α-gallium nitride, (Be_Ga + P_N) complex, charge 0, spin 1/2, about Cs symmetry, nucleus: P with 3 Ga at 2.24 to 2.25 Å and 1 Be at 2.25 Å, part of the defect and with the most spin / HSE06 hybrid DFT (remark: the isotropic part lacks core polarization) / ³¹P principal hyperfine coupling constant (smallest in magnitude): 69.2 MHz / ³¹P hyperfine parameter A_yy (principal value of intermediate magnitude): 69.4 MHz / largest-magnitude eigenvalue of A(³¹P): 666 MHz
zinc-blende gallium phosphide (space group F-43m), (Cd_Ga + H_i) complex, charge -1, spin 1/2, about C3v symmetry, nucleus: P with 1 H at 1.51 Å, 3 Ga at 2.35 to 2.36 Å and 1 Cd at 2.68 Å, 1.51 Å from the atom with the most spin / HSE06 hybrid DFT (remark: this charge is never the stable one; the isotropic part lacks core polarization) / ³¹P principal hyperfine coupling constant (smallest in magnitude): -56.6 MHz / ³¹P hyperfine parameter A_yy (principal value of intermediate magnitude): -88.9 MHz / largest-magnitude eigenvalue of A(³¹P): -88.9 MHz
4H-silicon carbide (space group P63mc), (P_C + Sc_Si) complex, 4H polytype, charge +1, spin 1/2, on the quasi-cubic site of C and the quasi-cubic site of Si, about Cs symmetry, nucleus: P with 3 Si at 2.14 to 2.16 Å and 1 Sc at 2.43 Å, part of the defect, 3.32 Å from the atom with the most spin / HSE06 hybrid DFT (remark: the isotropic part lacks core polarization) / ³¹P principal hyperfine coupling constant (smallest in magnitude): -3.34 MHz / ³¹P hyperfine parameter A_yy (principal value of intermediate magnitude): -3.78 MHz / largest-magnitude eigenvalue of A(³¹P): 5.29 MHz
cubic indium phosphide (space group F-43m), (Si_In + V_In) complex, charge -1, spin 1/2, about C1 symmetry, nucleus: P with 3 In at 2.55 to 2.56 Å, with the most spin / HSE06 hybrid DFT (remark: the isotropic part lacks core polarization) / ³¹P principal hyperfine coupling constant (smallest in magnitude): 85.7 MHz / ³¹P hyperfine parameter A_yy (principal value of intermediate magnitude): 86.2 MHz / largest-magnitude eigenvalue of A(³¹P): 795 MHz